Calculated properties

bare W(110), intact adsorbed N2H4, coverage 0.88 per nm²; r2SCAN on r2SCAN+rVV10 geometries; work function after adsorption 3.67 eV
bare Ru(0001) surface, adsorbed product of the step WF4* → WF3* + F* (earlier: WF6 dissociates at its bond to F, then the fragment gives F to the face), adsorbed at a surface density of 0.99 × 10¹⁴ per cm²; r2SCAN on r2SCAN+rVV10 geometries (remark: the product may have lower forms); work function after adsorption 6.07 eV
bare Pnma-NiSi(010) (shortest cell edge along b), intact adsorbed Si2Cl6, adsorbed at a surface density of 0.89 × 10¹⁴ per cm²; r2SCAN on r2SCAN+rVV10 geometries (remark: the thin slab distorts; the surface is metastable, as it has a lower form; at best metastable, as a reacted form is lower); work function after adsorption 4.24 eV
bare Mo(110) surface, intact adsorbed hexafluoroacetylacetone (enol), adsorbed at a surface density of 0.89 × 10¹⁴ per cm²; r2SCAN on r2SCAN+rVV10 geometries; work function after adsorption 4.58 eV